First-principles data

| Formula | Space group | System | Method | Remark | Result |
|---|---|---|---|---|---|
| CoAl₂ | No. 65 | - | PW91 | - | DOS near E_F (about ±0.2 eV) 0.411 states/eV per atom |
| Ti₃Ta₂ | No. 156 | - | DFT (PBEsol) | - | DOS near E_F (about ±0.2 eV) 1.418 states/eV per atom |
| CoAg | No. 187 | - | LAK | - | DOS near E_F (about ±0.2 eV) 0.388 states/eV per atom; average v_F 6.230 10⁵ m/s; degree of spin polarisation around E_F -40.91 %; maximum site-projected spin moment 2.018 μB |
| hexagonal close-packed Tc | - | - | WC | - | DOS near E_F (about ±0.2 eV) 0.981 states/eV per atom |
| B2 NiMn | - | -1.5% uniaxial strain along [111] | DFT (PBEsol) | - | DOS near E_F (about ±0.2 eV) 0.786 states/eV per atom; average v_F 3.412 10⁵ m/s; degree of spin polarisation around E_F -61.69 %; maximum site-projected spin moment 3.318 μB; strain energy 2.702 meV atom⁻¹; σ_uniaxial (tensile > 0) -4.713 GPa |
| Zr₂CTe | No. 194 | - | DFT (PBEsol) | - | DOS near E_F (about ±0.2 eV) 0.237 states/eV per atom |
| TaNbS5 | Amm2 | at 6 GPa | DFT (r2SCAN) | - | DOS near E_F (about ±0.2 eV) 0.512 states/eV per atom |
| HgSb₃ | No. 221 | - | DFT (r2SCAN) | - | DOS near E_F (about ±0.2 eV) 0.642 states/eV per atom |
| Y₂Re₄SiGeC₂ | No. 38 | +0.8% biaxial strain in the (001) plane | DFT (PBE) | - | DOS near E_F (about ±0.2 eV) 0.504 states/eV per atom; strain energy 1.738 meV atom⁻¹; mean in-plane stress σ_∥ (positive = tensile) 2.426 GPa |
| HfSnSe₂Te₂ | - | sheet | DFT (PBEsol) | - | DOS near E_F (about ±0.2 eV) 0.273 states/eV per atom |
| ZrSe₂ | No. 225 | - | DFT-LDA | doubtful | DOS near E_F (about ±0.2 eV) 0.512 states/eV per atom |
| PtPdAu₆ | No. 123 | - | WC | - | DOS near E_F (about ±0.2 eV) 0.441 states/eV per atom |